Be15InP32Sn16 (No. 81), (101)-oriented surface / r2SCAN / specific surface energy: 0.92 J/m²
Sc2NiGa8 (P4/mmm), (100) surface, no spin / r2SCAN / specific surface energy: 1.11 J/m²
B24CaTi11 (No. 166), (22-43)-oriented surface / r2SCAN / specific surface energy: 2.98 J/m²
B4F9P (No. 62), (111)-oriented surface / r2SCAN / specific surface energy: 0.05 J/m²
SbB3O6 (C2), (11-1) surface / r2SCAN+rVV10 / specific surface energy: 0.87 J/m²
KSbSn (No. 186), (0001)-oriented surface / r2SCAN+rVV10 (remark: may be polar) / specific surface energy: 0.68 J/m²
AlBaLa3MgO8 (No. 38), (100)-oriented surface / r2SCAN / specific surface energy: 1.16 J/m²
Ag2CdO4Si (No. 82), (100)-oriented surface / r2SCAN / specific surface energy: 0.62 J/m²
Cu5La2Pd5 (No. 47), (001)-oriented surface / r2SCAN / specific surface energy: 1.46 J/m²
Cu2InO4 (I41/a), (110) surface / r2SCAN / specific surface energy: 1.53 J/m²
AsSe4Th5 (No. 71), (105)-oriented surface / PBEsol / specific surface energy: 0.80 J/m²
N11Nd3Si6 (No. 100), (110)-oriented surface / r2SCAN / specific surface energy: 2.35 J/m²
BrCa4HN2 (No. 166), (01-18)-oriented surface / r2SCAN / specific surface energy: 0.56 J/m²
C3Ti5V (No. 12), (13-3)-oriented surface / r2SCAN / specific surface energy: 2.12 J/m²
GaTi2W (No. 225), (311)-oriented surface / r2SCAN / specific surface energy: 2.46 J/m²
TaNb2C2 (R-3m), (0001) surface / r2SCAN / specific surface energy: 2.46 J/m²
Y2AlTe (Cmcm), (010) surface / r2SCAN / specific surface energy: 0.30 J/m²
Sc6Te2Se (Pnma), (001) surface / r2SCAN+rVV10 / specific surface energy: 1.19 J/m²
InOPr3 (No. 221), (221)-oriented surface / r2SCAN / specific surface energy: 1.15 J/m²
BiMg4Al3Cr4S16 (P2/m), (10-2) surface / r2SCAN / specific surface energy: 0.86 J/m²
Ir2MoTi3 (No. 164), (01-11)-oriented surface / r2SCAN / specific surface energy: 2.96 J/m²
MgB12 (magnesium dodecaboride) (No. 225), (110)-oriented surface / r2SCAN (remark: perhaps lowered by a distortion) / specific surface energy: 2.99 J/m²
NP-LaPtSn, (210)-oriented surface / r2SCAN+rVV10 / specific surface energy: 1.17 J/m²
Ba17Cr12GaS36 (No. 1), (101)-oriented surface / r2SCAN (remark: may be polar) / specific surface energy: 0.66 J/m²
KGaTe2 (I-42d), (110) surface / r2SCAN+rVV10 / specific surface energy: 0.32 J/m²
Cd2MgSTe2 (No. 44), (100)-oriented surface / r2SCAN+rVV10 / specific surface energy: 0.37 J/m²
maslovite (BiPtTe), (210)-oriented surface / RPBE / specific surface energy: 0.27 J/m²
ZnSnF4 (P-1), (001) surface / r2SCAN+rVV10 / specific surface energy: 0.32 J/m²
Ti2Zn3 (P4/m), (210) surface / r2SCAN / specific surface energy: 1.73 J/m²
N3YZr2 (No. 164), (01-12)-oriented surface / r2SCAN+rVV10 / specific surface energy: 1.71 J/m²
Mg3Pd3Zn2 (R3m), (01-12) surface / r2SCAN / specific surface energy: 1.16 J/m²
Al2Fe3Ge (No. 194), (20-23)-oriented surface / r2SCAN+rVV10 / specific surface energy: 1.91 J/m²